PdCo₂Hf in P4/mmm, #123
functional: r2SCAN
volume per atom: 14 A^3/atom

AlW₃ in Cmmm, #65
functional: r2SCAN
reflectivity (450 nm): 54 %
reflectivity (550 nm): 58 %
reflectivity (633 nm): 55 %
reflectivity (650 nm): 55 %

YAl in Pm-3m
functional: r2SCAN
imaginary dielectric function ε_2 (interband only) at 0.5 eV: 2.1
imaginary dielectric function ε_2 (interband only) at 0.75 eV: 8.0
imaginary dielectric function ε_2 (interband only) at 1 eV: 13
imaginary dielectric function ε_2 (interband only) at 1.25 eV: 27
imaginary dielectric function ε_2 (interband only) at 1.5 eV: 44
imaginary dielectric function ε_2 (interband only) at 2 eV: 31

PbAlO(BO3) in Pnma
functional: r2SCAN
ΔH_f: -2.5 eV/atom